Calculations on an O atom (bonded to 3 In; 2.59 Å from the defect) at an O vacancy holding two H (charge 0; as two H on metals; the missing O was bonded to 1 In and 2 Ga; nearest metals Ga at 2.0 Å, Ga at 2.1 Å, In at 2.4 Å, In at 2.9 Å and Ga at 3.6 Å) in In-Ga-O in the amorphous phase (In:Ga at. ratio 2:1) with r2SCAN (remark: such values missed their lab check; a learned potential made the glass) yield a C_Q(¹⁷O) of 5.97 MHz and a η (EFG) of 0.25.

With r2SCAN, we obtain for an O atom (bonded to 1 In and 2 Ga; 3.58 Å from the defect) at interstitial H (charge -1; as H on metal; nearest metals Zn at 1.8 Å, Ga at 1.8 Å, Zn at 2.2 Å, Zn at 2.5 Å and Zn at 2.7 Å) in amorphous In-Ga-Zn oxide (In:Ga:Zn = 1:1:4) (remark: such values missed their lab check; a learned potential made the glass; usually not the lowest form at this charge) a C_Q(¹⁷O) of 4.99 MHz and a η (EFG) of 0.14.

Calculations on an O atom (bonded to 4 Zn; 2.94 Å from the defect) at an O vacancy holding one H (charge +1; as H on metal; the missing O was bonded to 4 Zn; nearest metals Zn at 1.9 Å, Zn at 2.0 Å, Zn at 2.2 Å, Zn at 2.3 Å and Zn at 2.7 Å) in In-Zn-O in the amorphous phase (In:Zn at. ratio 1:5) with HSE06 on r2SCAN geometries (remark: such values missed their lab check; a learned potential made the glass) yield a C_Q(¹⁷O) of 2.76 MHz.

With r2SCAN, we obtain for an O atom (bonded to 4 Zn; 3.19 Å from the defect) at an O vacancy (charge +2; the missing O was bonded to 1 In and 3 Zn; nearest metals Zn at 2.2 Å, Zn at 2.4 Å, Zn at 2.4 Å, In at 2.6 Å and Zn at 3.1 Å) in In-Zn-O in the amorphous phase (In:Zn at. ratio 1:3) (remark: such values missed their lab check; a learned potential made the glass) a C_Q(¹⁷O) of 3.02 MHz and a η (EFG) of 0.88.

Calculations on an O atom (bonded to 2 In, 1 Ga and 1 Zn; 3.16 Å from the defect) at interstitial H (charge -1; as a hydroxyl; nearest metals In at 2.4 Å, Ga at 2.5 Å, In at 2.5 Å, In at 2.6 Å and Zn at 2.7 Å) in amorphous In-Ga-Zn oxide (In:Ga:Zn = 4:1:1) with LAK on r2SCAN geometries (remark: such values missed their lab check; a learned potential made the glass; it may ionize in a larger cell; metals trap two of the electrons, and in HSE06 such forms are almost never as stable as charge +1; includes a lasting rearrangement of the glass) yield a C_Q(¹⁷O) of 1.52 MHz.

With HSE06 on r2SCAN geometries, we obtain for an O atom (bonded to 1 Ga and 3 Zn; 2.62 Å from the defect) at interstitial H (charge -1; as H on metal; nearest metals Zn at 1.6 Å, Zn at 2.0 Å, Zn at 2.7 Å, Zn at 2.9 Å and Zn at 3.0 Å) in amorphous Ga-Zn oxide (Ga:Zn = 1:2) (remark: such values missed their lab check; a learned potential made the glass; usually not the lowest form at this charge; includes a lasting rearrangement of the glass) a C_Q(¹⁷O) of -2.56 MHz.

Calculations on an O atom (bonded to 1 In, 1 Ga and 1 Zn; 2.99 Å from the defect) at an O vacancy holding two H (charge 0; as two H on metals; the missing O was bonded to 1 Ga and 3 Zn; nearest metals Ga at 1.6 Å, Zn at 2.1 Å, Zn at 2.2 Å, Zn at 2.7 Å and Zn at 3.4 Å) in amorphous mixed oxide of indium, gallium and zinc in the atomic proportions 1:3:6 with LAK on r2SCAN geometries (remark: such values missed their lab check; a learned potential made the glass) yield a C_Q(¹⁷O) of 4.48 MHz.

With HSE06 on r2SCAN geometries, we obtain for an O atom (bonded to 1 In, 1 Ga and 1 Zn; 3.05 Å from the defect) at an O vacancy holding one H (charge +1; as H on metal; the missing O was bonded to 1 Ga and 3 Zn; nearest metals Zn at 1.8 Å, Zn at 1.8 Å, Zn at 2.2 Å, Ga at 2.7 Å and Zn at 3.3 Å) in amorphous mixed oxide of indium, gallium and zinc in the atomic proportions 1:1:2 (remark: such values missed their lab check; a learned potential made the glass) a C_Q(¹⁷O) of 4.22 MHz.

Calculations on an O atom (bonded to 1 In and 2 Ga at 1.83 to 2.17 Å) in In-Ga-O in the amorphous phase (In:Ga at. ratio 1:2) (defect-free, melt-quenched sample 6) with HSE06 on r2SCAN geometries (remark: such values missed their lab check; a learned potential made the glass) yield a C_Q(¹⁷O) of -5.88 MHz.

With LAK on r2SCAN geometries, we obtain for an O atom (bonded to 3 In; 3.94 Å from the defect) at an O vacancy with one H 3.7 Å away (charge -1; as H on metal; the missing O was bonded to 1 In, 1 Ga and 1 Zn; the metals nearest to the vacant site are In at 2.2 Å, In at 2.6 Å, Ga at 3.3 Å, Zn at 3.6 Å and Ga at 3.8 Å) in amorphous mixed oxide of indium, gallium and zinc in the atomic proportions 2:1:1 (remark: such values missed their lab check; a learned potential made the glass; it may ionize in a larger cell; metals trap two of the electrons, and in HSE06 such forms are almost never as stable as charge +1; includes a lasting rearrangement of the glass) a C_Q(¹⁷O) of 2.61 MHz.

With LAK on r2SCAN geometries, we obtain for an O atom (bonded to 1 In, 1 Ga and 2 Zn; 2.83 Å from the defect) at interstitial H (charge +1; as a hydroxyl; nearest metals Ga at 2.4 Å, Zn at 2.5 Å, Ga at 2.8 Å, Zn at 2.9 Å and Ga at 3.1 Å) in amorphous mixed oxide of indium, gallium and zinc in the atomic proportions 3:2:1 (remark: such values missed their lab check; a learned potential made the glass) a C_Q(¹⁷O) of 1.21 MHz.

With r2SCAN, we obtain for an O atom (bonded to 2 In, 1 Ga and 1 Zn at 2.01 to 2.27 Å) in amorphous mixed oxide of indium, gallium and zinc in the atomic proportions 2:1:2 (defect-free, melt-quenched sample 5) (remark: such values missed their lab check; a learned potential made the glass; the sign means little, as η is near 1) a C_Q(¹⁷O) of -1.96 MHz and a η (EFG) of 0.91.

Calculations on an O atom (bonded to 2 In and 1 Zn; 2.79 Å from the defect) at an O vacancy (charge +2; the missing O was bonded to 2 In and 2 Zn; nearest metals Zn at 2.3 Å, In at 2.4 Å, In at 2.4 Å, Zn at 2.7 Å and In at 3.8 Å) in In-Zn-O in the amorphous phase (In:Zn at. ratio 5:1) with HSE06 on r2SCAN geometries (remark: such values missed their lab check; a learned potential made the glass) yield a C_Q(¹⁷O) of 5.11 MHz.

With r2SCAN, we obtain for an O atom (bonded to 2 Ga and 1 Zn at 1.84 to 1.97 Å) (the lower in coupling of 2 such) in amorphous Ga-Zn oxide (Ga:Zn = 1:1) (defect-free, quenched sample 5) (remark: such values missed their lab check; a learned potential made the glass) a C_Q(¹⁷O) of 4.88 MHz and a η (EFG) of 0.13.

With HSE06 on r2SCAN geometries, we obtain for an O atom (bonded to 1 In, 1 Ga and 2 Zn; 2.89 Å from the defect) at an O vacancy holding one H (charge +1; as H on metal; the missing O was bonded to 3 In and 1 Zn; nearest metals In at 2.0 Å, Zn at 2.3 Å, In at 2.4 Å, In at 2.5 Å and Zn at 2.8 Å) in amorphous In-Ga-Zn oxide (In:Ga:Zn = 2:1:3) (remark: such values missed their lab check; a learned potential made the glass) a C_Q(¹⁷O) of -2.50 MHz.

With HSE06 on r2SCAN geometries, we obtain for an O atom (bonded to 3 Ga; 3.91 Å from the defect) at an O vacancy (charge +2; the missing O was bonded to 3 Ga; nearest metals Ga at 1.9 Å, Ga at 2.2 Å, Ga at 2.9 Å, Ga at 3.0 Å and Ga at 3.2 Å) in Ga₂O₃ in the amorphous state (remark: such values missed their lab check; a learned potential made the glass; includes a lasting rearrangement of the glass) a C_Q(¹⁷O) of 5.90 MHz.

Calculations on an O atom (bonded to 2 In and 1 Ga; 3.79 Å from the defect) at interstitial H (charge -1; as H on metal; nearest metals Ga at 1.5 Å, Ga at 2.2 Å, Ga at 2.6 Å, Ga at 3.2 Å and Ga at 3.3 Å) in In-Ga-O in the amorphous phase (In:Ga at. ratio 1:5) with HSE06 on r2SCAN geometries (remark: such values missed their lab check; a learned potential made the glass; usually not the lowest form at this charge; the sign means little, as η is near 1) yield a C_Q(¹⁷O) of -3.97 MHz.

Calculations on an O atom (bonded to 2 In and 2 Zn; 3.85 Å from the defect) at interstitial H (charge -1; as H on metal; nearest metals Zn at 1.8 Å, In at 1.9 Å, In at 2.3 Å, Zn at 2.8 Å and Zn at 3.2 Å) in In-Zn-O in the amorphous phase (In:Zn at. ratio 1:2) with LAK on r2SCAN geometries (remark: such values missed their lab check; a learned potential made the glass; usually not the lowest form at this charge; includes a lasting rearrangement of the glass) yield a C_Q(¹⁷O) of -2.45 MHz.

With HSE06 on r2SCAN geometries, we obtain for an O atom (bonded to 2 Ga and 2 Zn at 1.87 to 2.50 Å) in amorphous mixed oxide of indium, gallium and zinc in the atomic proportions 1:4:1 (defect-free, melt-quenched sample 7) (remark: such values missed their lab check; a learned potential made the glass) a C_Q(¹⁷O) of 4.62 MHz.

Calculations on an O atom (neighbours Zn at 1.98 Å (which has 3 O), Zn at 1.99 Å (4 O), Zn at 2.02 Å (4 O), In at 2.30 Å (6 O); 2.33 Å from the defect) at an O vacancy holding one H (charge +1; as H on metal; the missing O was bonded to 4 Zn; nearest metals Zn at 1.9 Å, Zn at 1.9 Å, Zn at 1.9 Å, Zn at 2.2 Å and Ga at 3.4 Å) in amorphous In-Ga-Zn oxide (In:Ga:Zn = 5:1:6) with LAK on r2SCAN geometries (remark: such values missed their lab check; a learned potential made the glass) yield a C_Q(¹⁷O) of -2.21 MHz and a η (EFG) of 0.60.

With LAK on r2SCAN geometries, we obtain for an O atom (bonded to 3 Ga; 3.03 Å from the defect) at interstitial H (charge -1; as a hydroxyl; nearest metals Ga at 2.4 Å, Ga at 2.5 Å, Ga at 2.6 Å, Ga at 3.1 Å and Ga at 3.2 Å) in Ga-Zn-O in the amorphous phase (Ga:Zn at. ratio 5:1) (remark: such values missed their lab check; a learned potential made the glass; metals trap two of the electrons; includes a lasting rearrangement of the glass) a C_Q(¹⁷O) of 4.21 MHz.

With LAK on r2SCAN geometries, we obtain for an O atom (neighbours Zn at 1.92 Å (which has 4 O), Zn at 2.00 Å (4 O), Ga at 2.04 Å (5 O), Ga at 2.05 Å (5 O); 3.74 Å from the defect) at interstitial H (charge -1; as H on metal; nearest metals Ga at 1.5 Å, Ga at 2.6 Å, Ga at 2.8 Å, Ga at 3.1 Å and Zn at 3.1 Å) in amorphous Ga-Zn oxide (Ga:Zn = 2:1) (remark: such values missed their lab check; a learned potential made the glass; usually not the lowest form at this charge; includes a lasting rearrangement of the glass) a C_Q(¹⁷O) of -2.03 MHz and a η (EFG) of 0.77.

Calculations on an O atom (neighbours Ga at 1.84 Å (which has 4 O), Ga at 1.89 Å (4 O), Zn at 2.01 Å (4 O); H at 2.19 Å; 2.19 Å from the defect) at interstitial H (charge -1; as H on metal; nearest metals In at 1.7 Å, Ga at 1.8 Å, Ga at 2.5 Å, Zn at 3.1 Å and Ga at 3.4 Å) in amorphous mixed oxide of indium, gallium and zinc in the atomic proportions 1:2:1 with LAK on r2SCAN geometries (remark: such values missed their lab check; a learned potential made the glass; usually not the lowest form at this charge; includes a lasting rearrangement of the glass) yield a C_Q(¹⁷O) of -4.55 MHz and a η (EFG) of 0.56.

Calculations on an O atom (bonded to 1 In and 2 Ga; 3.24 Å from the defect) at an O vacancy holding one H (charge -1; as H on metal; the missing O was bonded to 2 In and 1 Zn; nearest metals In at 1.8 Å, In at 1.9 Å, Zn at 2.2 Å, Ga at 3.3 Å and Zn at 3.5 Å) in amorphous InGaZnO4 (cooled at 3 K/ps) with r2SCAN (remark: such values missed their lab check; a learned potential made the glass; it may ionize in a larger cell; metals trap two of the electrons, and in HSE06 such forms are almost never as stable as charge +1) yield a C_Q(¹⁷O) of 5.18 MHz and a η (EFG) of 0.63.